{"formula": "amorphous Ga2O3 (a-Ga2O3)", "case": "Ga atom (bonded to 4 O; 3.06 Å from the defect) at interstitial H (charge +1; as a hydroxyl; nearest metals Ga at 2.4 Å, Ga at 2.5 Å, Ga at 3.0 Å, Ga at 3.1 Å and Ga at 3.2 Å)", "xc": "LAK on r²SCAN geometries", "remark": "such values missed their lab check; a learned potential made the glass", "quadrupole coupling C_Q of ⁷¹Ga [MHz]": -15.0}
{"formula": "a-InGaO (In:Ga = 1:1)", "case": "Ga atom (bonded to 4 O; 3.81 Å from the defect) at an O vacancy (charge 0; the missing O was bonded to 2 In and 1 Ga; nearest metals Ga at 1.6 Å, In at 2.0 Å, In at 2.3 Å, In at 3.6 Å and In at 3.7 Å)", "xc": "HSE06 on r²SCAN geometries", "remark": "such values missed their lab check; a learned potential made the glass; the sign means little, as η is near 1", "quadrupole coupling C_Q of ⁷¹Ga [MHz]": -19.2}
{"formula": "amorphous In-Ga-Zn oxide (In:Ga:Zn = 1:4:1)", "case": "Ga atom (bonded to 4 O at 1.83 to 1.89 Å) (the lower in coupling of 2 such), defect-free, quenched sample 4", "xc": "r²SCAN", "remark": "such values missed their lab check; a learned potential made the glass", "quadrupole coupling C_Q of ⁷¹Ga [MHz]": 12.0, "field-gradient asymmetry η": 0.29}
{"formula": "a-InGaO (In:Ga = 1:5)", "case": "Ga atom (bonded to 4 O at 1.81 to 1.88 Å) (the higher in coupling of 2 such), pristine structure from quench run 8", "xc": "r²SCAN", "remark": "such values missed their lab check; a learned potential made the glass", "quadrupole coupling C_Q of ⁷¹Ga [MHz]": 17.2, "field-gradient asymmetry η": 0.62}
{"formula": "a-GaZnO (Ga:Zn = 2:1)", "case": "Ga atom (bonded to 4 O; 3.31 Å from the defect) at interstitial H (charge -1; as H on metal; nearest metals Ga at 1.6 Å, Zn at 1.9 Å, Ga at 3.0 Å, Ga at 3.3 Å and Ga at 3.6 Å)", "xc": "LAK on r²SCAN geometries", "remark": "such values missed their lab check; a learned potential made the glass; usually not the lowest form at this charge; includes a lasting rearrangement of the glass", "quadrupole coupling C_Q of ⁷¹Ga [MHz]": 20.1}
{"formula": "a-GaZnO (Ga:Zn = 5:1)", "case": "Ga atom (bonded to 5 O; 2.52 Å from the defect) at interstitial H (charge -1; as a hydroxyl; nearest metals Ga at 2.2 Å, Zn at 2.5 Å, Ga at 2.5 Å, Ga at 2.7 Å and Ga at 3.1 Å)", "xc": "HSE06 on r²SCAN geometries", "remark": "such values missed their lab check; a learned potential made the glass; metals trap two of the electrons; includes a lasting rearrangement of the glass", "quadrupole coupling C_Q of ⁷¹Ga [MHz]": -23.2}
{"formula": "amorphous In-Ga oxide (In:Ga = 1:2)", "case": "Ga atom (bonded to 5 O; 3.85 Å from the defect) at an O vacancy (charge 0; the missing O was bonded to 3 In and 1 Ga; nearest metals In at 1.7 Å, Ga at 2.1 Å, In at 2.3 Å, In at 2.4 Å and Ga at 3.0 Å)", "xc": "r²SCAN", "remark": "such values missed their lab check; a learned potential made the glass", "quadrupole coupling C_Q of ⁷¹Ga [MHz]": 16.7, "field-gradient asymmetry η": 0.40}